First-principles data

clean m-HfO2(001), surface Hf atom (bonded to 6 O, and to O of the adsorbate; 1.1 Å below the adsorbate-free surface's top heavy atom) beside intact adsorbed acetylacetone (enol), adsorbed at a surface density of 0.95 × 10¹⁴ per cm² | r2SCAN+rVV10 (remark: the surface is metastable, as it has a lower form; at best metastable, as a reacted form is lower; a bond of the surface opens) | d_min(Hf–O) 1.99 angstrom | longest Hf–O bond 2.33 angstrom | d(Hf–O_ads) 2.31 angstrom